Simulation summary

Calculations on the point defect Ba_Al in Al2AsSb in No. 115 (an ordered alloy) with DD-RSH-CAM yield a distance from the Ba atom to its nearest neighbour, Sb (charge +1) of 3.13 Å, a displacement of the Ba atom from the lattice site (charge +1) of 1.12 Å, a distance from the Ba atom to its nearest neighbour, As (charge 0) of 3.02 Å, a displacement of the Ba atom from the lattice site (charge 0) of 0.82 Å, a distance from the Ba atom to its nearest neighbour, As (charge -1) of 3.01 Å and a displacement of the Ba atom from the lattice site (charge -1) of 0.90 Å.